DFT results

Compound; Case; Method; Remark; Distance between cation planes 1 and 2, counting from the side with the higher vacuum potential [Å]; Distance between cation planes 2 and 3, counting from the side with the higher vacuum potential [Å]; Distance between cation planes 3 and 4, counting from the side with the higher vacuum potential [Å]; Distance between cation planes 4 and 5, counting from the side with the higher vacuum potential [Å]; Distance between cation planes 5 and 6, counting from the side with the higher vacuum potential [Å]; Distance between cation planes 6 and 7, counting from the side with the higher vacuum potential [Å]
a free-standing (010) film of 12 cation layers cut from monoclinic (P21/c) Hf0.5Zr0.5O2; Hf and Zr in alternate planes, bare; r²SCAN+rVV10; not checked against measurements; 2.395; 2.647; 2.594; 2.611; 2.604; 2.606